optB88-vdW run on MoAl4 (space group I4/m) (remark: doubtful: it includes the strain energy of another functional's geometry) finished: ΔEf = -0.2 eV per atom
N12 run on Fr4OCl2 (space group I4/mmm) finished: computed band gap = 0.5 eV
PBEsol+D3(BJ) run on Al4AsSb3 (space group P3m1), neutral Sb vacancy (site 2 of 3), 72-atom cell (remark: doubtful: the moment doesn't fit the electron count, so bands are partly filled on this k-mesh) finished: computed maximum bandgap in the neighbourhood of the Fermi energy = 0.209 eV, computed energy separation between the highest filled and lowest empty states = 0.000 eV
PET-OMAD-S (machine-learned potential) run on tetragonal InBaP (space group P4/nmm, tetragonal) (remark: without LO-TO splitting) finished: maximum zone-center phonon frequency (no LO-TO splitting) = 315 cm⁻¹
r²SCAN run on rhombohedral Hf5N4 (space group R-3m, rhombohedral), (10-11) face, 5.5 Å film finished: work function Φ = 3.9 eV
BEEF-vdW run on tetragonal Bi2NiTi4 (space group I4/mcm, tetragonal), (101) face, 10.8 Å film finished: net magnetic moment μ = 0.1 μB/atom
HISS run on orthorhombic Nb2MgS4 (space group Pnnm, orthorhombic), (100) face, 5.7 Å film finished: computed band gap = 0.8 eV
SG4 run on WRh2 (space group I41/amd), (001) surface, 5.7 Å film (remark: doubtful: it includes the strain energy of another functional's geometry) finished: γ_surf = 3.8 J/m^2
LDA run on Li2ZrF6 (space group P-31m), (10-11) surface, 6.3 Å film (remark: doubtful: it includes the strain energy of another functional's geometry) finished: γ_surf = 0.6 J/m^2
HSE06+D3(BJ) run on trigonal CuAs2Se (space group P3m1, trigonal), two-dimensional structure, 2 layers finished: near-Fermi-level density of states (DOS, window half-width ≈ 0.2 eV) = 0.305 states/eV per atom
PBEsol run on monoclinic NiCoFeB3 (space group Cm, monoclinic), neutral B vacancy defect (Vac_B) (site 4 of 6), 36-atom cell, from the pure elements finished: formation energy = 1.0 eV
OFR2 run on L12 SnPt3 (space group Pm-3m, cubic) finished: near-Fermi-level density of states (DOS, window half-width ≈ 0.4 eV) = 0.340 states/eV per atom